Calculated properties

According to DFT (r2SCAN), CrIrGa2 in No. 225 has a unscreened plasma energy of free electrons of 4.26 eV, a lowest plasmon of 19.44 eV, a sunlight absorbed by an opaque piece of 49 %, a daylight through a 10 nm film of 30 % and a mean interband ε2 from 800 to 2500 nm of 25.